A Ga atom occupying a Ge lattice site in tetragonal BaInAuGe2 (I4mm, #107) (site fraction 1/10) was studied in DFT (PBEsol), where its density of states within about 0.4 eV of the Fermi energy equals 0.366 states/eV per atom.
Within r2SCAN+D4, monoclinic InSbS (C2/m, #12) (remark: doubtful: it includes the strain energy of another functional's geometry) is found to have an E_form of -0.5 eV atom⁻¹.